[PBEsol] Au3Pt5Co2Fe2 (space group Cm): net magnetic moment = 0.99 μB per atom
[PBEsol] NiVLu2O6 (space group R-3), on the lattice of La2VNiO6 (remark: doubtful): net magnetic moment = 0.10 μB per atom
[MVS] iron hemiboride (space group I4/mcm), at 3 GPa: net magnetic moment = 1.53 μB per atom [measured: Fe2B (I4/mcm) at ambient pressure: saturation moment per atom 1.27 μB (0 K, absolute saturation)]
[BLYP] Mn3MgTe4 (space group P-43m) (remark: not the ground state): net magnetic moment = 1.88 μB per atom